Computed values

Crystal & Symmetry & Case & Functional & WF [eV] \\
\hline
Sc₆CN₂(100) slab & C2/m & 20.6 Å slab & LDA & 2.98 \\
aluminum chloride & - & Zn_{Al} center in a sheet, 1-in-8 replacement & r2SCAN+rVV10 & 8.05 \\